wurtzite ZnO (P63mc), Si on Zn's site, charge +2 by r2SCAN meta-GGA → nearest-neighbor Si–O distance (4 O atoms) 1.66 Å, Si–O stretching force constant for the 4 nearest O neighbors 18.6 eV/Å²
bare W(110), etch step Cl2(g) → 2 Cl (each on 3 W) (Cl2 breaking its Cl-Cl bond), 1.13 nm² cell by r2SCAN+rVV10 (remark: not checked against measurements) → reaction energy from the separated reactants to the product -6.22 eV
aluminum (Al) (Fm-3m), H-S pair (interstitial H and S off-centre on a vacant Al site), supercell of 108 sites, d(H–S) = 2.65 Å, 2 host neighbors in common, CN(H–Al) = 4, CN(S–Al) = 3 by RPBE on rescaled r2SCAN geometries (remark: not checked against measurements; takes r2SCAN's k-mesh correction, which is too large for this functional; may include binding to the vacancy beside S) → binding energy E<sub>b</sub> (positive values indicate an attractive interaction) 0.111 eV
dititanium nitride (Ti<sub>2</sub>N) (P4<sub>2</sub>/mnm), vacancy-assisted Cu migration, occupying the Ti lattice site, associated with a missing Ti atom by RPBE on r2SCAN geometries (remark: not checked against measurements) → solute–vacancy binding enthalpy at 0 K (positive when the pair is bound) 0.38 eV
single gas-phase pair of neutral Se and Re atoms, zero of energy at infinitely separated atoms, lowest electronic state obtained by scalar-relativistic ωB97M-V (remark: not checked against measurements) → interatomic potential energy U(r) at r = 0.35 Å 8727.6 eV, interatomic potential energy U(r) at r = 0.4 Å 5958.5 eV, interatomic potential energy U(r) at r = 0.45 Å 4201.3 eV, interatomic potential energy U(r) at r = 0.5 Å 3013.8 eV, interatomic potential energy U(r) at r = 0.6 Å 1574.9 eV, interatomic potential energy U(r) at r = 0.7 Å 874.9 eV
amorphous GaZnO_x (Ga/Zn = 2/1), O atom (bonded to 1 Ga and 2 Zn; to 1 Ga and 3 Zn without the defect; 3.19 Å from the defect) at an O vacancy (charge +2; the missing O was bonded to 1 Ga and 2 Zn; nearest metals Ga at 1.9 Å, Zn at 2.9 Å, Ga at 2.9 Å, Zn at 3.0 Å and Zn at 3.1 Å) by LAK on r2SCAN geometries (remark: such values missed their lab check; a learned potential made the glass) → C_Q (e²qQ/h) of ¹⁷O 4.39 MHz
the gas-phase reaction CoCp(CO)2 + H2O → Co(OH)(CO)2 + CpH by ωB97M(2)//PBE0-D3(BJ) (remark: not checked against measurements; the saddle lies below the separated products; far from the other functionals; the products need a change of spin; the barrier from the reactants' complex may be much higher) → ΔH‡ (298 K), one step, relative to separated reactants 208.2 kJ/mol
amorphous 1:4:1 indium-gallium-zinc oxide, O atom (bonded to 1 In and 2 Ga at 1.82 to 2.14 Å), defect-free, melt-quenched sample 1 by r2SCAN with semicore states (remark: such values missed their lab check; a learned potential made the glass) → C_Q (e²qQ/h) of ¹⁷O 5.60 MHz
conversion of the ring species cyclo[CH<sub>2</sub>CH<sub>2</sub>CH<sub>2</sub>CH<sub>2</sub>CH]* to cyclo[CH<sub>2</sub>CH<sub>2</sub>CH<sub>2</sub>CHCH]* with release of H* onto Ru(0001) by r2SCAN+rVV10//rev-vdW-DF2 (remark: not checked against measurements) → ΔE<sub>rxn</sub> (species adsorbed separately) -0.63 eV
single Ga_Si defect 4.5 Å beneath the Si-terminated IrSi(011) surface, crystal axes b, a, c in order of increasing length by r2SCAN+rVV10 on rescaled rev-vdW-DF2 geometries (remark: the same calculation in rev-vdW-DF2 missed its lab check on pure metals) → formation energy of substitutional Ga at the Si site relative to GaH<sub>3</sub>(g) − 3/2 H<sub>2</sub>(g) and Si(s) -0.61 eV
a-InGaZnO<sub>4</sub> (cooling rate 270 K/ps), Zn atom (bonded to 4 O; 3.62 Å from the defect) at an O vacancy (charge +2; the missing O was bonded to 2 In and 1 Zn; nearest metals Zn at 2.0 Å, In at 2.0 Å, In at 2.6 Å, Ga at 3.1 Å and Ga at 3.2 Å) by HSE06 on r2SCAN geometries (remark: such values missed their lab check; a learned potential made the glass) → C_Q (e²qQ/h) of ⁶⁷Zn 26.8 MHz
zinc-blende SiGe (F-43m), P on Ge's site next to interstitial O, an ordered alloy, charge -1, atom: O with 2 Si at 1.72 to 1.73 Å, part of the defect by HSE06 ΔSCF on r2SCAN geometries (remark: such values missed their lab check; one k-point can split like atoms by about 0.3 eV) → O 1s XPS chemical shift vs. interstitial O (q = 0) -0.88 eV